Calculated properties

formula & symmetry & system & functional & lowest optical phonon at the zone centre (negative if imaginary) [cm⁻¹] \\
\hline
TiWPtAl3 & Amm2 & -3% uniaxial strain along [010], other dimensions held & PET-MAD-S 1.6 (machine-learned potential) & 108.4 \\